| Crystal | Symmetry | Case | Method | Result |
|---|---|---|---|---|
| NiPdSi2 | #31 | (100) facet, 8.5 Å film | DFT (PBEsol) | mean distance to the closest neighbouring atom 2.293 Å; distance between the top and bottom atomic planes of the slab 6.698 Å; closest atom–atom distance 2.209 Å |
| D019 Fe3Ge | #194 | (0001) facet, 4.2 Å film | DFT (PBEsol) | mean distance to the closest neighbouring atom 2.449 Å; distance between the top and bottom atomic planes of the slab 2.540 Å; closest atom–atom distance 2.412 Å |
| Cd2Hg3S3Te3Zn | #8 | (010) facet, 13.0 Å film | DFT (r2SCAN) | mean distance to the closest neighbouring atom 2.517 Å; distance between the top and bottom atomic planes of the slab 11.54 Å; closest atom–atom distance 2.344 Å |
| PdPtS2 | #25 | (110) facet, 12.1 Å film | DFT (PBEsol) | mean distance to the closest neighbouring atom 2.273 Å; distance between the top and bottom atomic planes of the slab 10.34 Å; closest atom–atom distance 2.225 Å |
| C54 Ge2Ti | #70 | (010) facet, 8.7 Å film | DFT (PBE) | mean distance to the closest neighbouring atom 2.610 Å; distance between the top and bottom atomic planes of the slab 7.591 Å; closest atom–atom distance 2.571 Å |
| GeSiW | #107 | (110) facet, 4.6 Å film | DFT (PBEsol) | mean distance to the closest neighbouring atom 2.530 Å; distance between the top and bottom atomic planes of the slab 2.925 Å; closest atom–atom distance 2.479 Å |
| PdSe2 | Pa-3 | (001) surface, 6.3 Å film | DFT (PBEsol) | mean distance to the closest neighbouring atom 2.463 Å; distance between the top and bottom atomic planes of the slab 4.626 Å; closest atom–atom distance 2.436 Å |
| Au | - | (111) film, about 7 Å thick, with Ni for the outermost Au | DFT (PBEsol) | mean distance to the closest neighbouring atom 2.592 Å; thickness d from the bottommost to the topmost atom 3.971 Å; nearest-neighbour distance from a substitution site to the rest of the slab 2.592 Å |